First-principles data

Task: estimate the HSE06 ΔSCF on r2SCAN geometries result for Ga on Sn's site next to Nb on Sn's site in rutile SnO2 [P42/mnm] (charge 0, atom: Nb with 6 O at 1.92 to 2.08 Å, part of the defect) (remark: such values missed their lab check, which had only other elements).
Answer: Nb 3d core-level binding energy shift relative to substitutional Nb on the Sn site in charge state +1 -0.59 eV